| Formula | Symmetry | Theory | Computed onset above band gap [eV] | Onset of direct absorption at 10 per μm [eV] | Direct absorption at 589 nm [per μm] | Efficiency of an ideal solar cell 0.5 μm thick by direct absorption [%] |
|---|---|---|---|---|---|---|
| stannite-type Cu2MnSnSe4 | - | r2SCAN shifted to the HSE06 gap | 0.03 | 1.66 | 22 | 27.3 |
| KLiHgTe2 | I-4m2, No. 119 | r2SCAN+rVV10 shifted to the HSE06 gap | 0.08 | 2.30 | 6.8 | 30.4 |
| Mg2Al3VS8 | R-3m | r2SCAN shifted to the HSE06 gap | 0.08 | 4.54 | 0.00 | 9.2 |
| Hf2Ni2GaBi | I-42d, No. 122 | r2SCAN shifted to the HSE06 gap+SOC | 0.54 | 1.32 | 45 | 6.5 |
| KIn3S5 | C2/m, No. 12 | r2SCAN shifted to the HSE06 gap | 0.33 | 3.19 | 0.00 | 7.1 |
| RbFe2Se3 | Cmcm, No. 63 | r2SCAN+rVV10 shifted to the HSE06 gap | 0.21 | 2.34 | 0.00 | 16.4 |
| TlCrWO6 | P312 | r2SCAN+U shifted to the HSE06 gap | 0.14 | 2.94 | 0.00 | 15.6 |
| NaHgOsO4 | Cmcm, No. 63 | r2SCAN+rVV10 shifted to the HSE06 gap | 0.54 | 3.93 | 2.2 | 13.1 |